First-principles data

When rhombohedral PbSnSe2(11-20) surface [R-3m] (8.7 Å film) is calculated with PBE, the E_vac − E_VBM is 4.64 eV.
When AlBN2 [Cm] is calculated with PBEsol, the calculated Eg^dir is 2.861 eV.
We ran vdW-DF-cx on trigonal TiMoN2(10-10) surface [P-3m1] (5.0 Å film) and found that its electronic density of states near the Fermi level (within about 0.2 eV) is 0.533 states/eV per atom.
When an atomically thin sheet of monoclinic BiSbSeTe2 [C2/m] (1 layer) is calculated with HSE06@PBE, the calculated energy gap is 1.17 eV.
We ran PBE+D3(BJ) on monoclinic Ag2P2Te3S3 [Cm] and found that its electron effective mass m* is 1.18 m_e.
When a neutral Ru-site vacancy in CsCl-type ZrRu (32-atom cell, Zr-rich) is calculated with MACE-MPA-0 (machine-learned potential), the ΔEf is 0.78 eV.
We ran HSE06+D3(BJ) on monoclinic CaMgH4(100) surface [P2_1/m] (11.5 Å film) and found that its E_vac − E_VBM is 6.47 eV.
We ran PBEsol on a substitutional Fe impurity at the W site (next to 2 Mo and 6 W) in monoclinic TaW5Mo2 [Pm] (1 in 20) (remark: doubtful) and found that its net spin magnetisation per cell is 2.319 μB.
When a sheet of Ni2STe [R3m] (4 layers) is calculated with LDA, the electronic density of states near the Fermi level (within about 0.2 eV) is 0.599 states/eV per atom.
When a neutral O interstitial in rhombohedral MgCo4O8 [R3m] (26-atom cell) is calculated with PBEsol, the net spin magnetisation per cell is 12 μB and the largest local magnetic moment (spin contribution) is 2.523 μB.
When a neutral Zr-site vacancy in cubic ZrTi3N4 [Pm-3m] (32-atom cell, from the pure elements) is calculated with PET-MAD-S 1.6 (machine-learned potential), the ΔEf is 3.51 eV.
When the (11-20) surface of InAl2Sb3 [P3m1] (8.8 Å film) is calculated with PET-OMAD-S+D3(BJ) (machine-learned potential), the surface energy is 0.76 J/m².
We ran PBE+D3(BJ) on Bi2SSeTe [R3m] and found that its ΔEf is -0.39 eV atom⁻¹.
We ran vdW-DF-C09 on a neutral Se-site vacancy (site 3 of 3) in trigonal HfZrSe3Te [P3m1] (24-atom cell) and found that its electronic density of states near the Fermi level (within about 0.4 eV) is 0.437 states/eV per atom.
We ran rev-vdW-DF2 on a neutral Se antisite on the S site in rhombohedral SnZnSSe [R3m] (28-atom cell, from the pure elements) and found that its ΔEf is 0.38 eV.
We ran PBEsol on trigonal Hf2ZrCN2(10-10) surface [P-3m1] (8.4 Å film) and found that its surface energy is 3.09 J/m².
When a substitutional Ge impurity at the Si site (site 1 of 2) in tetragonal ScSi2TaO8 [I-4m2] (1 in 6) is calculated with MACE-MPA-0+D3(BJ) (machine-learned potential), the substitution energy E_sub is 3.74 eV.
When In substituting for Sn in CdSnO3 [R32] (1 in 6) is calculated with PBE+D3(BJ), the calculated largest eigenvalue gap in the neighborhood of the Fermi level is 0.474 eV and the calculated HOMO-LUMO energy gap ΔEHL is 0.000 eV. As measured, undoped CdSnO3 (perovskite) has a band gap of 3.0 eV.
When an atomically thin sheet of monoclinic TiSn2SSe5 [Cm] (1 layer) is calculated with PBE+D3(BJ), the electronic density of states near the Fermi level (within about 0.2 eV) is 0.232 states/eV per atom.
When cubic Fe3Ge(111) surface [Pm-3m] (8.3 Å film) is calculated with PBEsol, the work function Φ is 4.79 eV.
We ran MACE-MPA-0 (machine-learned potential) on wurtzite BP [P63mc] and found that its maximum phonon frequency at Γ (simulation cell) is 509.5 cm^-1.
We ran PBEsol on rhombohedral CdHgS2(11-20) surface [R3m] (8.3 Å film) and found that its average nearest-neighbor distance is 2.474 Å, its separation of the film's two opposite outermost atomic planes is 6.683 Å and its minimum atomic pair distance r_min is 2.462 Å.
When a substitutional Ga impurity at the Si site in orthorhombic ruthenium monosilicide [P2_12_12_1] (under +1.5% of biaxial strain in the (001) plane, 1 in 16) is calculated with PBEsol, the calculated HOMO-LUMO energy gap ΔEHL is 0.000 eV.
When the (10-10) surface of 4H-SiC [P63mc] (10.7 Å film, hydrogen-capped) is calculated with HSE06@PBE, the calculated energy gap is 3.56 eV. Experimentally, bulk SiC (4H, P63mc) has a band gap of 3.2 eV (298 K).
We ran PBE+D3(BJ) on a substitutional Sb impurity at the Mo site in triclinic WMoSe4 [P-1] (1 in 4) and found that its unit-cell parameter a is 3.361 Å, its cell parameter along the b axis is 5.840 Å, its cell parameter along the c axis is 13.03 Å, its avg. dopant–NN distance (6 neighbors) is 2.676 Å and its relative change in mean atomic volume is 4.193 %.
We ran PBE on fcc platinum(111) surface (15.9 Å film) and found that its electronic density of states near the Fermi level (within about 0.2 eV) is 1.868 states/eV per atom.
We ran PBE on hexagonal MgCd2Se3(10-10) surface [P6_3mc] (11.3 Å film) and found that its E_vac − E_VBM is 5.81 eV.
We ran r²SCAN+D3(BJ)-ATM on an atomically thin sheet of monoclinic Bi3Sb3Se4Te5 [Cm] (1 layer) (remark: doubtful) and found that its E_vac − E_VBM is 5.29 eV.
We ran PBE0 on tetragonal AlGaN2 [P-4m2] and found that its calculated energy gap is 4.78 eV.
When a sheet of BiSbSe3 [R3m] (2 layers) is calculated with HSE06+D3(BJ), the calculated Eg^dir is 0.735 eV.
When CaF2-type platinum dialuminide(110) surface (12.5 Å film) is calculated with MACE-MPA-0 (machine-learned potential), the surface energy is 1.15 J/m².
We ran PBEsol on orthorhombic YInAl2O6 [Imm2] and found that its electron effective mass m* is 0.38 m_e.